Simulation summary

According to HSE03, NiAs-type CrTe(11-20) (8.1-Å-thick slab) (remark: doubtful: this k-mesh is coarse for a metal) has a work function φ of 4.4 eV.
At the PBE+D3(BJ) level, antifluorite Mg2Sn(110) (14.3-Å-thick slab) shows a work function φ of 3.7 eV.
At the LDA level, a two-dimensional (2D) nanosheet of YCl shows a work function φ of 4.9 eV.
According to PBEsol, the (10-10) surface of TiNbC2 (R-3m) (3.6 Å film) has a work function φ of 3.6 eV.